First-principles data

hybrid DFT (HSE06) predicts that SrHF in P4/nmm has a calculated bandgap of 3.99 eV.
hybrid DFT (HSE06) predicts that monoclinic Cs₃ScICl₅ in C2/c has a calculated bandgap of 4.49 eV.
r²SCAN+rVV10 gives the (110) surface of Ti3SnB in Pm-3m a work function of 2.80 eV.
DFT (r2SCAN) predicts that interstitial H in DyZrGa6 in Fm-3m (remark: 4f moments left out) has a binding energy of a single interstitial H atom of -0.88 eV, a V(host + one H atom) − V(host) of 5.2 Å³ and a ΔM_tot of the cell on adding one H atom of 0.00 μ_B.